Simulation summary

PBE predicts that NaICl$_{2}$ in R$\bar{3}$m has a hole mass (harmonic mean over directions) of 1.770 m_e.

RPBE gives Pb$_{2}$TiSnO$_{6}$ in P4mm a hole mass (harmonic mean over directions) of 0.692 m_e.

PBEsol gives Mg$_{4}$HfTiO$_{8}$ in P222$_{1}$ (remark: doubtful) a hole mass (harmonic mean over directions) of 1.359 m_e.

PBE gives HfGeSiO$_{6}$ in P2 (remark: doubtful) a hole mass (harmonic mean over directions) of 2.671 m_e.

PBEsol predicts that an isolated sheet of ZrSSe (in-plane ε$_{xx}$ = ε$_{yy}$ = +1.6%) has a hole mass (harmonic mean over directions) of 0.201 m_e, an energy relative to the unstrained cell of 5.150 meV/atom and a mean in-plane stress, positive in tension of 1.315 N/m.

PBE predicts that ordered Ga$_{0.4}$Al$_{0.6}$As in I$\bar{4}$m2 (biaxially strained by -0.8% in the (001) plane) has a hole mass (harmonic mean over directions) of 0.163 m_e, an energy relative to the unstrained cell of 1.087 meV/atom and a mean in-plane stress, positive in tension of -0.879 GPa.

PBE+D3 predicts that PbSi$_{4}$C$_{5}$ in R3m (remark: doubtful: the gap is so narrow that the bands may be inverted) has a hole mass (harmonic mean over directions) of 0.631 m_e.

PBE predicts that PbMgSSe in P$\bar{6}$m2 has a hole mass (harmonic mean over directions) of 0.550 m_e.

r2SCAN predicts that ordered AlP$_{0.75}$As$_{0.25}$ in Amm2 has a hole mass (harmonic mean over directions) of 0.329 m_e, a shear modulus (Hill average) of 49.93 GPa, a Young's modulus (Hill average) of 125.7 GPa, a Poisson's ratio (Hill average) of 0.258 and a Vickers hardness (empirical estimate) of 7.540 GPa.

MS2 gives Y2Sc2GaN5 in R3m (-2% biaxial strain in the (0001) plane) a hole mass (harmonic mean over directions) of 0.511 m_e.

PBE gives ordered In$_{0.5}$Al$_{1.5}$O$_{3}$ in Pm a hole mass (harmonic mean over directions) of 3.025 m_e.

WC predicts that YSc2InN4 in Pmm2 (-2% biaxial strain in the (001) plane) has a hole mass (harmonic mean over directions) of 0.440 m_e.